Calculated properties

Within r2SCAN shifted to the HSE06 gap, ordered Ba0.5Sr0.5MoO4 (space group I-4m2) is found to have a refractive index perpendicular to the c axis at 589 nm of 1.86 and a nc(589 nm) of 1.96.

Within DFT-r2SCAN, Sn2In15Ba2 (space group R-3m) is found to have a shortest In–In distance of 3.04 Å, a shortest In–Sn bond length of 3.21 Å and a shortest Ba–In bond length of 3.72 Å.

In6AgSc5 (space group Immm) was studied in DFT-r2SCAN, where its G-modulus equals 37.6 GPa, its Young's modulus equals 95.9 GPa, its Poisson coefficient equals 0.28, its ρ equals 6.43 g/cm³, its hydrostatic bulk modulus equals 71.2 GPa and its elastic anisotropy index Aᵁ equals 0.36.

Within DFT-r2SCAN, CuPt3Sr2Si4 (space group P-4m2) is found to have an average Bader volume of Sr of 16.7 Å^3, an average Bader volume of Pt of 25.2 Å^3, an average Bader volume of Cu of 14.9 Å^3 and an average Bader volume of Si of 14.3 Å^3.

Zr3YC2S2 (space group P3m1) was studied in DFT-r2SCAN, where its Fermi-level DOS projected onto Y 4d orbitals (per eV per Y atom) equals 0.59, its Fermi-level DOS projected onto Zr 4d orbitals (per eV per Zr atom) equals 0.66, its Fermi-level DOS projected onto C 2p orbitals (per eV per C atom) equals 0.066 and its Fermi-level DOS projected onto S 3p orbitals (per eV per S atom) equals 0.051.

Within DFT-r2SCAN, Nb9Te2S3 (space group P21/m) is found to have a number of 4d electrons per niobium atom in filled states of 4.3, a centre of gravity of the occupied Nb 4d states with respect to the Fermi energy of -2.41 eV, a number of 5s electrons per tellurium atom in filled states of 1.7, a centre of gravity of the occupied Te 5s states with respect to the Fermi energy of -12.15 eV, a number of 5p electrons per tellurium atom in filled states of 4.1 and a centre of gravity of the occupied Te 5p states with respect to the Fermi energy of -3.90 eV.

Within DFT-r2SCAN, Sr2Ca2Zn3 (space group R-3m) is found to have a hyperbolic spectral bandwidth Δ(ħω) of 0.00 eV and an average interband ε₂ between 800 and 2500 nm of 43.

Within DFT-r2SCAN, Pt4Ir (space group R-3m) is found to have a free-carrier plasma frequency of 6.89 eV, a Fermi velocity vF (rms) of 4.11 ×10⁵ m/s, a product of electrical resistivity ρ and carrier mean free path λ of 4.96 ×10⁻¹⁶ Ω m², an ωp,min of 5.66 eV, a largest intraband plasma frequency of 7.43 eV and a ρλ product along the best axis of 4.37 ×10⁻¹⁶ Ω m².

UCuKTe3 (space group Cmcm) was studied in r2SCAN+rVV10, where its principal EFG component Vzz at the K site equals 0.30 ×10²¹ V/m², its η of the EFG at K equals 0.14, its K quadrupolar coupling constant CQ (absolute value) equals 0.442 MHz, its highest nuclear quadrupole resonance frequency of potassium equals 0.222 MHz, its principal EFG component Vzz at the Cu site equals -0.41 ×10²¹ V/m² and its η of the EFG at Cu equals 0.17.

Within DFT-r2SCAN, Rb2CdPuO6 (space group Fm-3m) is found to have an average Bader volume of Rb of 21.9 Å^3, an average Bader volume of Cd of 14.1 Å^3, an average Bader volume of Pu of 12.5 Å^3 and an average Bader volume of O of 14.0 Å^3.

Within DFT-r2SCAN, BaAg4Ge2 (space group Cmmm) is found to have a number of 5p electrons per barium atom in filled states of 6.0, a centre of gravity of the occupied Ba 5p states with respect to the Fermi energy of -13.45 eV, a number of 4d electrons per silver atom in filled states of 9.8, a centre of gravity of the occupied Ag 4d states with respect to the Fermi energy of -4.88 eV, a number of 4s electrons per germanium atom in filled states of 1.6 and a centre of gravity of the occupied Ge 4s states with respect to the Fermi energy of -8.46 eV.

YPd3Ga2 (space group P6/mmm) was studied in DFT-r2SCAN, where its free-carrier plasma energy without interband screening equals 5.55 eV, its minimum unscreened plasma energy over polarizations equals 3.93 eV, its first (lowest) plasmon energy equals 6.48 eV, its plasmonic FOM (−Re ε/Im ε) at 633 nm equals 0.43, its solar absorptance at zero transmittance equals 39 % and its luminous transmittance of a 10 nm thick film equals 39 %.

PuCe2Ca3P6 (space group C2/m) was studied in r2SCAN shifted to the HSE06 gap, where its long-wavelength refractive index equals 3.76, its electronic contribution to the dielectric constant equals 14.1, its refractive index at 589 nm equals 3.25, its Δn (long-wavelength limit) equals 0.536, its Δn(589 nm) equals 0.518 and its direct absorption onset at α = 1 μm⁻¹ equals 1.01 eV.

Within r2SCAN+rVV10, SmNd3Rb4Se8 (space group R-3m) is found to have a mean atomic volume of 32.0 Å3/atom.

Within r2SCAN with spin–orbit coupling, C6H8N6O4 (space group P-1) is found to have a valence-band spin splitting of 0.00 meV, a coefficient α of the SOC-induced valence-band spin splitting of 0.00 eV Å, a conduction band spin-splitting energy of 0.00 meV and a spin-splitting parameter α of the conduction band of 0.00 eV Å.

Within r2SCAN+rVV10, C18H10Br2N2O2S (space group C2/c) is found to have a principal EFG component Vzz at the O site of 12.0 ×10²¹ V/m², a η of the EFG at O of 0.17, an O quadrupolar coupling constant CQ (absolute value) of 7.44 MHz, a highest nuclear quadrupole resonance frequency of oxygen of 2.22 MHz, a principal EFG component Vzz at the N site of -10.1 ×10²¹ V/m² and a η of the EFG at N of 0.38.

Within r2SCAN+rVV10, AuRbBr2Cl (space group I4/mmm) is found to have an electron density-of-states effective mass of 1.2 m0, an effective density of states in the conduction band at room temperature of 3.5e+19 cm⁻³, a ΔE to next CB of 2.72 eV, an effective mass of holes of 0.14 m0, a density of states effective mass of holes of 0.64 m0 and a valence band effective density of states Nv at room temperature of 1.3e+19 cm⁻³.

Within r2SCAN+rVV10 shifted to the HSE06 gap, C8H6CdCl2N4 (space group Cmcm) is found to have an a-axis refractive index at 589 nm of 2.05, a refractive index along the b axis at 589 nm of 1.94 and a nc(589 nm) of 1.62.

CuK4P2S8 (space group P-1) was studied in r2SCAN+rVV10, where its electron density-of-states effective mass equals 10 m0, its effective density of states in the conduction band at room temperature equals 8.2e+20 cm⁻³, its energy separation to the next conduction band of the same spin equals 1.72 eV, its effective mass of holes equals 32 m0, its density of states effective mass of holes equals 11 m0 and its valence band effective density of states Nv at room temperature equals 9.3e+20 cm⁻³.

ordered Ba1.5Ca0.5SnO3 (space group P-3m1) was studied in DFT-r2SCAN, where its energy spacing of the two uppermost valence bands equals 1.00 eV.

Within DFT-r2SCAN, Co4Lu5Ge10 (space group P4/mbm) is found to have a shortest Co–Ge bond length of 2.29 Å and a shortest Lu–Ge bond length of 2.79 Å.

AgRhK2H6 (space group P-3m1) was studied in DFT-r2SCAN, where its shortest Rh–H bond length equals 1.67 Å, its shortest Ag–H bond length equals 2.18 Å and its shortest K–H bond length equals 2.84 Å.

Within DFT-r2SCAN, BaZnOS (space group Pca21) is found to have a shortest Zn–O bond length of 1.98 Å, a shortest Zn–S bond length of 2.37 Å and a shortest Ba–O bond length of 2.69 Å.

VLaSrO4 (space group Cc) was studied in r2SCAN+U, where its energy offset ΔE to the next same-spin valence band equals 0.01 eV.